SeTeV (P-3m1), free-standing 2D crystal, 3-layer slab
functional: r²SCAN
Fermi-level density of states: 0.110 states/eV per atom
DOS spin polarization near E_F: 7.15 %
largest local spin magnetic moment μ_spin: 1.109 Bohr magnetons

PtSe2, neutral V_Se center in a sheet, in the selenium-rich limit, using a cell of 36 atoms
functional: PET-OMAD-S (machine-learned potential)
defect formation energy: 1.97 eV

Na3CaLuSe4 (P-43m), neutral Na-on-Ca antisite, 36-atom cell
functional: PBE
theoretical largest gap near E_F: 2.206 eV
theoretical HOMO-LUMO gap: 0.000 eV

CNTi2 (R-3m)
functional: r²SCAN
average DOS within approximately ±0.4 eV of the Fermi level: 0.293 states/eV per atom

Bi2GeTe4 (R-3m), free-standing 2D crystal, 1L nanosheet
functional: HSE06
VBM depth below vacuum: 5.52 eV

alpha-F2HK (I4/mcm), Cl_F center, on 1 of 16 sublattice sites
functional: r²SCAN
lattice constant a: 5.726 Å
cell length c: 6.816 Å
average distance from the dopant atom to the nearest neighboring atom: 1.665 Å
ΔV_atom/V_atom: 5.372 %

(001) Nb2W5 surface (C2/m), 15.7 Å thick film
functional: PBE
average DOS within approximately ±0.2 eV of the Fermi level: 0.657 states/eV per atom

CoCu3 (Pm-3m), (111) surface, 8.2 Å film
functional: PBEsol
average DOS within approximately ±0.2 eV of the Fermi level: 1.180 states/eV per atom
DOS spin polarization near E_F: -60.88 %
largest local spin magnetic moment μ_spin: 1.526 Bohr magnetons

(100) AgKTe surface (P4/nmm), 11.8 Å thick film
functional: PBE+D3(BJ)
conduction band minimum below the vacuum level: 2.59 eV

(010) AlAs3In2 surface (Imm2), 6.3 Å thick film
functional: LDA
VBM depth below vacuum: 5.19 eV

(001) ordered Hf0.5Zr0.5O2 surface (P21), 5.2 Å thick film
functional: WC
VBM depth below vacuum: 4.35 eV

(11-20) CMoNZr surface (P3m1), 9.0 Å thick film
functional: AM05
workfunction: 3.18 eV

Cd3Mg2ZnTe6 (P31m)
functional: SevenNet-l3i5 (machine-learned potential)
B_0: 36 GPa

Cu2InGaO4 (P-3m1)
functional: MACE-MPA-0 (machine-learned potential)
B_0: 129 GPa

(110) Al2NiRu surface (P4/mmm), 4.2 Å thick film
functional: PBEsol
average DOS within approximately ±0.2 eV of the Fermi level: 0.874 states/eV per atom

AsO4V (Cmcm)
functional: HSEsol
largest local spin magnetic moment μ_spin: 1.868 Bohr magnetons